First-principles data

We ran GGA-PBEsol on Co2PbSn3 [Fmm2] and found that its formation energy is -0.02 eV/atom.